compound & symmetry & theory & magnetic moment per atom [μB per atom] \\
\hline
YHfN & P-6m2 & r2SCAN & 0.00 \\
Pt$_{2}$CuBe & P4/mmm & r2SCAN & 0.00 \\
SrCa$_{3}$O$_{4}$ & Cmmm & PBEsol & 0.00 \\
BaCrF5 & P212121 & r2SCAN & 0.00 \\
NaBa$_{2}$O & Cmme & r2SCAN & 0.00 \\
Mn2Fe3Si & I41/amd & r2SCAN & 0.00 \\